First-principles data

According to r2SCAN shifted to the HSE06 gap, Cs2NaAmF6 (Fm-3m) has a direct absorption edge (α = 10 μm⁻¹) of 7.66 eV, a direct absorption coefficient at 589 nm of 0.00 per μm and an ideal solar cell efficiency η (thickness L = 0.5 μm, direct absorption) of 0.2 %.

According to r²SCAN, NaYSiS4 (P21) has an electron effective mass m* of 1.60 m_e.

According to r²SCAN, Dy2InGe2 (P4/mbm) has a product of resistivity and electron mean free path along the least favourable axis of 21.8 ×10⁻¹⁶ Ω m².

According to r²SCAN, Ca2Pd3AuSi4 (P-4m2) has an average Bader volume of Ca of 13.2 Å³, an average Bader volume of Pd of 20.2 Å³, an average Bader volume of Au of 23.1 Å³ and an average Bader volume of Si of 16.8 Å³.

At the r2SCAN + spin-orbit coupling level, Ta5Cr4Fe (P4/mmm) shows a Fe orbital magnetic moment (spin quantization axis along c) of 0.036 Bohr magnetons and a Fe orbital moment for magnetization along the a axis of 0.024 Bohr magnetons.

At the r²SCAN level, La4FeSn8 (Pmm2) shows a lanthanum 5d occupation number per atom of 2.2, a La 5d-band center vs. E_F (occupied states) of -1.97 eV, a lanthanum 4f occupation number per atom of 0.1, a La 4f-band center vs. E_F (occupied states) of -1.34 eV, an iron 3d occupation number per atom of 6.7 and a Fe 3d-band center vs. E_F (occupied states) of -2.77 eV.

According to r²SCAN, ScRuCuZn (Pmmm) has a principal EFG component V_zz at the Zn site of -3.60 ×10²¹ V/m², a zinc electric field gradient (EFG) asymmetry parameter of 0.87, a magnitude of the Zn quadrupole coupling constant of 10.6 MHz and a highest pure quadrupole resonance frequency of zinc of 2.87 MHz.

At the r²SCAN level, ScFeAl4 (Pmma) (remark: metallic, and in good metals electrons carry most of the heat) shows a B/G of 1.47, a compressional wave velocity of 7.23 km/s, a speed of sound (transverse waves) of 4.32 km/s, a mean sound speed of 4.78 km/s, a θ_D of 563 K and a minimum lattice contribution to the thermal conductivity of 1.4 W/(m K).

At the r2SCAN+rVV10 shifted to the HSE06 gap level, C7H12O4 (P-1) shows a long-wavelength refractive index of 1.59, an ion-clamped dielectric constant of 2.53, an index of refraction n for 589 nm light of 1.61, a long-wavelength birefringence of 0.101, an optical anisotropy Δn (589 nm) of 0.105 and an Abbe number of 64.

According to r2SCAN + spin-orbit coupling, LiSiF5 (C2/c) has a valence-band spin-splitting energy of 0.00 meV, a valence-band spin-splitting coefficient α of 0.00 eV Å, a SOC-induced conduction-band spin splitting of 0.00 meV and a CB spin-splitting coefficient α of 0.00 eV Å.

At the r²SCAN level, TaAl5 (P6322) shows a principal EFG component V_zz at the Ta site of 9.98 ×10²¹ V/m², a tantalum electric field gradient (EFG) asymmetry parameter of 0.00, a magnitude of the Ta quadrupole coupling constant of 765 MHz and a highest pure quadrupole resonance frequency of tantalum of 164 MHz.

According to HSE06, Ca7SBr12 (R-3) has a calculated minimum direct band gap of 5.61 eV, a calculated band-gap energy (incl. SOC) of 5.33 eV and a calculated SOC-corrected minimum direct gap of 5.55 eV.